amorphous SiO2 with 4.1 OH per nm², band of the symmetric Si-C stretch of CH3 bonded to Si (mixed with the motion of the slab's own bonds; symmetric Si-O stretch of O bonded to two Si; one mode per cell) at the reacting site after the step O-H* + SiMe3(NMe2) → O-SiMe2(NMe2)* + CH4, 1.5 nm² cell | r2SCAN+rVV10 (remark: not checked against measurements; one small patch, and a learned potential made the glass; noisy force constants; the product may have lower forms; less sure, as it couples to atoms that were held) | out-of-plane IR intensity per cell 8.6 km/mol
β-Si3N4(0001) surface terminated with 6.0 NH2 and 6.0 NH per nm², band of the twist of NH2 bonded to Hf and Si (mixed with the wag of NH2 bonded to Hf and Si; the higher in wavenumber of 2 such; one mode per cell) at the reacting site before the step N-H* + N-Hf(NH2)3* → (N)2Hf(NH2)2* + NH3 (earlier: HfCl4 binds at N-H and loses Cl as HCl, then NH3 replaces the grafted group's Cl with NH2, releasing HCl (three times)), 1.5 nm² cell | DFT-PBEsol (remark: not checked against measurements; rough, from few k-points) | I_IR per cell (in-plane, x + y) 57 km/mol
clean Si(001)-2×1, band of the symmetric Si-Cl stretch of Cl bonded to Si (one mode per cell) at the reacting site after the step SiH2Cl2(g) → SiHCl2* + H* (at the two atoms of one dimer (bare Si and bare C)), 2.4 nm² cell | DFT-PBEsol (remark: not checked against measurements; the product may have lower forms; rough, from few k-points) | I_IR per cell (in-plane, x + y) 0.3 km/mol
a-InGaZnO4 surface at a coverage of 6.9 OH/nm², band of the torsion of OH bonded to Ga (one mode per cell) at the reacting site before the step O-H* + WF6 → O-WF5* + HF, 1.2 nm² cell | r2SCAN+rVV10 (remark: not checked against measurements; one small patch, and a learned potential made the glass) | out-of-plane IR intensity per cell 17 km/mol
pristine Ru(0001), band of the symmetric Ru-F stretch of F bonded to three Ru (2 modes per cell) at the reacting site after the step WF5* → WF4* + F* (earlier: WF6 dissociates at its bond to F), 1.0 nm² cell | r2SCAN+rVV10 (remark: not checked against measurements; the product may have lower forms) | out-of-plane IR intensity per cell 9.7 km/mol